When PuOsB4 (No. 55) is calculated with r2SCAN, the mean Bader basin volume (Pu) is 16.2 Å³, the mean Bader basin volume (Os) is 14.7 Å³ and the mean Bader basin volume (B) is 7.7 Å³.
We ran r2SCAN on Zr2Rh3Si4 (No. 64) and found that its absorption of a small sphere in water (400 to 700 nm) is 15 μm²/μm³ and its absorption of a small sphere in water (700 to 1350 nm) is 4.4 μm²/μm³.
When ordered AgI0.25Br0.75 (No. 121) is calculated with r²SCAN+rVV10 shifted to the HSE06 gap, the refractive index at 589 nm (across c) is 2.14 and the refractive index at 589 nm (along c) is 2.15.
We ran r2SCAN on Ta2FeCo9 (No. 123) and found that its plasma frequency is 3.34 eV, its rms Fermi velocity is 3.36 ×10⁵ m/s, its resistivity times mean free path is 16.8 ×10⁻¹⁶ Ω m², its lowest plasma frequency is 2.67 eV, its highest plasma frequency is 3.63 eV and its resistivity times mean free path along best axis is 13.6 ×10⁻¹⁶ Ω m².